Simulation summary

Calculations on Ba3As2P4N8O6 [P-1] with DFT (r2SCAN) yield an energy of formation of -1.52 eV/atom.

With DFT (r2SCAN), we obtain for Pd$_{7}$Al intermetallic [Fm$\bar{3}$m] an energy of formation of -0.32 eV/atom.